Computed values

We ran scalar-relativistic r2SCAN on a free pair of neutral cobalt and lanthanum atoms (La → Co (at rest), vs. E_lab, classical scattering on the repulsive part of V(r), lowest state found) (remark: not checked against measurements) and found that its nuclear stopping cross section (at 336 eV) is 554 eV Å², its nuclear stopping cross section (at 1007 eV) is 1110 eV Å², its nuclear stopping cross section (at 3357 eV) is 2140 eV Å² and its nuclear stopping cross section (at 10071 eV) is 3440 eV Å².

We ran PBE0-D3(BJ)//ωB97X-D3(BJ) on gaseous ZrCl(NH2) (name: amidochlorozirconium) (remark: not checked against measurements) and found that its anion vertical detachment energy is 0.88 eV.

We ran RPBE + transition-state theory with r2SCAN vibrations on Rh_ad on Si-terminated RhSi(001) (MnP prototype) (bulk-truncated surface, most stable termination) (remark: the same calculation in r2SCAN missed its lab check on pure metals' adatoms; its lowest form is Si vacancy plus Si adatom plus Rh adatom; may depend on the cell's size; may not be converged with the cell's size; this ideal face wouldn't be stable in equilibrium) and found that its log10 of the defect's own diffusion coefficient in cm²/s at 300 °C (along [010]) is -7.9, its log10 of the surface mass-transport diffusivity δD in cm³/s at 100 °C (along [010], stoichiometric crystal) is -22.2, its log10 of the surface mass-transport diffusivity δD in cm³/s at 300 °C (along [010], stoichiometric crystal) is -18.6 and its log10 of the surface mass-transport diffusivity δD in cm³/s at 400 °C (along [010], stoichiometric crystal) is -17.6.

When the electron-induced heterolytic cleavage InBr2 → InBr⁺ + Br⁻ in the gas phase is calculated with PBE0-D3(BJ)//ωB97X-D3(BJ) (remark: not checked against measurements), the thermochemical threshold energy at 0 K is 7.42 eV.